| formula | system | method | remark | shortest bond length Ir-Ir [Å] | longest bond length Ir-Ir [Å] | bond length Ir-C (to the adsorbate) [Å] |
|---|---|---|---|---|---|---|
| bare Ir(111) slab | surface Ir atom (bonded to 9 Ir, and to C of the adsorbate; 0.2 Å above the adsorbate-free surface's top heavy atom; one of 2 alike) beside reacted Cr(CO)6 (split into C4CrO4 (on Ir) and 2 × CO (on Ir)), coverage 0.98 per nm² | r²SCAN+rVV10 | other products may be lower | 2.71 | 2.86 | 1.84 |